[SG4] ordered Ba0.5Sr0.5Te (space group #166), under uniaxial strain of +3% in the [11-20] direction: strain-induced change in total energy = 3.996 meV/atom, uniaxial stress (tension positive) = 1.121 GPa
[PET-OMat-S+D3(BJ) (machine-learned potential)] baddeleyite-type NbNO (space group P21/c), +1.5% biaxial strain in the (010) plane, other dimensions held: strain-induced change in total energy = 7.889 meV/atom, ⟨σ_∥⟩ (tension positive) = 7.459 GPa
[PBEsol] ordered CaS0.5Se0.5 (space group #166), under uniaxial strain of -0.75% in the [0001] direction: strain-induced change in total energy = 0.331 meV/atom, uniaxial stress (tension positive) = -0.576 GPa
[Tersoff (force field)] GeSi2 (space group Imma), -0.5% uniaxial strain along [010]: strain-induced change in total energy = 0.240 meV/atom, uniaxial stress (tension positive) = -0.727 GPa
[LDA] SnHfS4 (space group #164), biaxially strained by +0.5% in the (0001) plane: strain-induced change in total energy = 0.479 meV/atom, ⟨σ_∥⟩ (tension positive) = 0.821 GPa
[AM05] CrB-type YGe, under uniaxial strain of -3.6% in the [100] direction (remark: doubtful): strain-induced change in total energy = 11.17 meV/atom
[rev-vdW-DF2] GaBNP (space group P3m1), -3% biaxial strain in the (10-10) plane: strain-induced change in total energy = 29.61 meV/atom, ⟨σ_∥⟩ (tension positive) = -13.75 GPa
[r2SCAN] Al2BPAs2 (space group #156), ε_biax = +1% in the (0001) plane, all other strains zero: strain-induced change in total energy = 2.302 meV/atom, ⟨σ_∥⟩ (tension positive) = 1.916 GPa
[PBEsol] AuAg2Na3F6 (space group #12), biaxially strained by -1.6% in the (001) plane: strain-induced change in total energy = 1.213 meV/atom, ⟨σ_∥⟩ (tension positive) = -0.839 GPa
[PET-OMat-S+D3(BJ) (machine-learned potential)] GaInSe2Te (space group #8), biaxially strained by -0.75% in the (001) plane: strain-induced change in total energy = 0.709 meV/atom, ⟨σ_∥⟩ (tension positive) = -0.575 GPa
[PET-MAD-S 1.6 (machine-learned potential)] ScAlN2 (space group P4/mmm), +2.4% biaxial strain in the (001) plane, other dimensions held: strain-induced change in total energy = 17.39 meV/atom, ⟨σ_∥⟩ (tension positive) = 10.90 GPa
[PBEsol] AlLuMgO4 (space group #74), under uniaxial strain of -1% in the [010] direction: strain-induced change in total energy = 0.715 meV/atom, uniaxial stress (tension positive) = -1.998 GPa
[r2SCAN] ordered Cd0.25Zn0.75WO4 (space group #3), biaxially strained by +2% in the (100) plane: strain-induced change in total energy = 5.175 meV/atom, ⟨σ_∥⟩ (tension positive) = 3.291 GPa
[PBEsol] Al2CS (space group #115), [001]–[110] shear strain: +6.75%: strain-induced change in total energy = 17.86 meV/atom, σ_shear = 5.589 GPa
[r2SCAN] B2PSb (space group #160), biaxially strained by +3% in the (0001) plane: strain-induced change in total energy = 25.09 meV/atom, ⟨σ_∥⟩ (tension positive) = 8.577 GPa
[OFR2] Ga3BP4 (space group P-4m2), +2.25% biaxial strain in the (001) plane: strain-induced change in total energy = 9.493 meV/atom, ⟨σ_∥⟩ (tension positive) = 3.529 GPa